Task: estimate the LAK result for ZrNi2Al in Fm-3m.
Answer: density of states within about 0.2 eV of the Fermi level 0.797 states/eV per atom and mean Fermi velocity 3.329 10⁵ m/s

Q: What does HISS give for AgCuZnSnTe4 in I-4?
A: The computed smallest direct gap is 0.694 eV.

Q: What does r2SCAN give for Sr3Zn2O5 in Immm?
A: The highest zone-centre vibration of the computed cell is 528.2 cm⁻¹.

Q: What does MS-B86bl give for CrB-type SrSi?
A: The density of states within about 0.2 eV of the Fermi level is 0.321 states/eV per atom.

Task: estimate the LDA result for RbLiBr2 in R-3m.
Answer: computed smallest direct gap 4.029 eV

Q: What does r2SCAN give for ordered Mg<sub>0.25</sub>Cd<sub>0.25</sub>Zn<sub>0.5</sub>Te<sub>0.25</sub>Se<sub>0.75</sub> in #8?
A: The computed band gap is 1.73 eV.

Task: estimate the r2SCAN result for Zn<sub>4</sub>Hg<sub>2</sub>MgO<sub>7</sub> in #160.
Answer: density 7.211 g/cm³, mean distance to the nearest neighbour 1.987 Å, lattice constant a 3.280 Å, lattice constant c 59.26 Å and mean distance from the Hg site to its 4 nearest neighbours 2.242 Å

Task: estimate the r2SCAN result for GaAl5PAs5 in P3m1 (-2.4% biaxial strain in the (0001) plane).
Answer: lowest optical phonon at the zone centre (negative if imaginary) 44.17 cm⁻¹, mean electronic relative permittivity 8.410, long-wavelength refractive index (mean over directions) 2.900 and birefringence (extraordinary less ordinary index) 0.088